Computed values

According to r²SCAN, magnesium at the coherent heterophase boundary joining the (111) plane of iridium to the (0001) plane of ruthenium (one solute atom per 0.77 nm², matched at 1:1 surface cells, rotated by 0°, Ru strained by 0.5% and 0.5%) (remark: not checked against measurements; an idealized interface, with no sites tried inside the Ru; the conductor would break within itself first) has an E(solute on Ru fracture surface) − E(substitutional solute in bulk Ir) of 0.08 eV.